According to r2SCAN+rVV10, GaN (wurtzite), Ca content 4.17% and Si content 4.17% of cation sites (single-domain, fully relaxed Ga44Ca2Si2N48 supercell, one special quasi-random structure) has an electronic (clamped-ion) part of the piezoelectric coefficient e33 of -0.84 C/m2, an internal-strain contribution to the piezoelectric constant e33 of 1.66 C/m2 and an unrelaxed-ion elastic constant C33 of 452 GPa. At the r2SCAN+rVV10 level, wurtzite-structure ZnO with 16.7% of its cation sites occupied by Mg ((0001)-oriented film at +3% biaxial strain, single Zn40Mg8O48 special quasirandom structure, monodomain) shows an electronic (clamped-ion) part of the piezoelectric coefficient e33 of -0.47 C/m2, an internal-strain contribution to the piezoelectric constant e33 of 2.48 C/m2 and an unrelaxed-ion elastic constant C33 of 259 GPa. According to r2SCAN+rVV10, polar orthorhombic HfO2 (space group 29) with cation-site Pr at 6.25% and compensating O vacancies on 1.56% of the O sublattice (zero stress, single Hf30Pr2O63 SQS, single domain, axis 1 ∥ long axis, axis 3 ∥ P (fluorite reference)) has an electronic (clamped-ion) part of the piezoelectric coefficient e33 of 0.58 C/m2, an internal-strain contribution to the piezoelectric constant e33 of -2.08 C/m2 and an unrelaxed-ion elastic constant C33 of 438 GPa. At the r2SCAN+rVV10 level, wurtzite-type Al0.67Sc0.33N containing O at 6.25% of anion sites and charge-balancing cation vacancies at 2.08% of cation sites (single-domain, fully relaxed Al31Sc16N45O3 supercell, one special quasi-random structure) shows an electronic (clamped-ion) part of the piezoelectric coefficient e33 of -0.49 C/m2, an internal-strain contribution to the piezoelectric constant e33 of 2.87 C/m2 and an unrelaxed-ion elastic constant C33 of 359 GPa. At the r2SCAN+rVV10 level, AlN (wurtzite), Be content 16.7% and Ti content 16.7% of cation sites (single-domain, fully relaxed Al32Be8Ti8N48 supercell, one special quasi-random structure) shows an electronic (clamped-ion) part of the piezoelectric coefficient e33 of -0.60 C/m2, an internal-strain contribution to the piezoelectric constant e33 of 2.91 C/m2 and an unrelaxed-ion elastic constant C33 of 432 GPa. At the r2SCAN+rVV10 level, AlN (wurtzite, overall cation-site occupancy: Mg 25%, Zr 25%, dopants in full columns along c) (no applied stress or strain, Al24Mg12Zr12N48 cell, mono-domain) shows an electronic (clamped-ion) part of the piezoelectric coefficient e33 of -0.39 C/m2, an internal-strain contribution to the piezoelectric constant e33 of 3.20 C/m2 and an unrelaxed-ion elastic constant C33 of 359 GPa. At the r2SCAN+rVV10 level, polar orthorhombic Hf0.5Zr0.5O2 (space group 29) with cation-site Gd at 6.25% and compensating O vacancies on 1.56% of the O sublattice (biaxially strained (+1%) (001) film, one Hf15Zr15Gd2O63 special quasi-random supercell, monodomain state, direction 1 the long axis and direction 3 the polar axis, with P measured from fluorite) shows an electronic (clamped-ion) part of the piezoelectric coefficient e33 of 0.58 C/m2, an internal-strain contribution to the piezoelectric constant e33 of -2.35 C/m2 and an unrelaxed-ion elastic constant C33 of 418 GPa. According to r2SCAN+rVV10, wurtzite GaN with La on 8.33% of the cation sites ((0001) film at +1% biaxial strain, one quasi-random Ga44La4N48 cell, single domain) has an electronic (clamped-ion) part of the piezoelectric coefficient e33 of -0.89 C/m2, an internal-strain contribution to the piezoelectric constant e33 of 1.93 C/m2 and an unrelaxed-ion elastic constant C33 of 400 GPa.